r2SCAN gives Ba2Sr2Y2Cu6O13 (Fmm2) a fractional change in magnetic moment per fractional change in volume of 1.80 and an incompressibility K of 108 GPa. r2SCAN gives CoIr8 (I4/mmm) a fractional change in magnetic moment per fractional change in volume of 1.74 and an incompressibility K of 347 GPa.